At the DFT (r2SCAN) level, Pd9Ga2Te (P4/mmm) shows a nearest neighbours (Pd–Ga) of 2.70 Å, a nearest neighbours (Pd–Pd) of 2.73 Å and a nearest neighbours (Pd–Te) of 2.80 Å.

At the r²SCAN+rVV10 level, monoclinic VCs2PoSe2 (C2/m) shows a formation energy of -1.09 eV per atom.

According to DFT (r2SCAN), orthorhombic B2O3 (P212121) has an energy above hull of 65 meV/atom, a cohesive energy of 6.66 eV/atom and a density of 3.23 g/cm³. Experiment gives B2O3 (amorphous) a density of 1.844 g/cm³ (298 K, glass, 18-25 C). Experiment gives B2O3 (phase not stated) a cohesive energy of 6.467 eV per atom (heats of formation).

According to DFT (r2SCAN), orthorhombic NbHfAs2Te2 (Imm2) has a resistivity times mean free path along worst axis of 43.4 ×10⁻¹⁶ Ω m².